triclinic C26H8F2N4S4 [P-1] was studied in r2SCAN+rVV10, where its average partial charge on carbon by Bader partitioning equals 0.16 e, its average partial charge on hydrogen by Bader partitioning equals 0.13 e, its average partial charge on nitrogen by Bader partitioning equals -1.24 e, its average partial charge on sulfur by Bader partitioning equals 0.31 e and its average partial charge on fluorine by Bader partitioning equals -0.68 e.
Within r²SCAN, tetragonal FeRh6Zn [P4/mmm] is found to have an average partial charge on iron by Bader partitioning of 0.80 e, an average partial charge on rhodium by Bader partitioning of -0.22 e and an average partial charge on zinc by Bader partitioning of 0.53 e.
Within r²SCAN, orthorhombic TbNiSi2 [Cmcm] is found to have an average partial charge on terbium by Bader partitioning of 1.57 e, an average partial charge on nickel by Bader partitioning of -0.98 e and an average partial charge on silicon by Bader partitioning of -0.30 e.
Within r²SCAN, TiV4Al5 [P4/mmm] is found to have an average partial charge on titanium by Bader partitioning of 0.71 e, an average partial charge on vanadium by Bader partitioning of 0.25 e and an average partial charge on aluminum by Bader partitioning of -0.34 e.